DFT results

## vanadium aluminum carbide [P6₃/mmc], In at the vanadium position (In(V))
optB86b-vdW on r2SCAN geometries results
remark: not checked against measurements
solution energy of In relative to bulk In and bulk V: 3.99 eV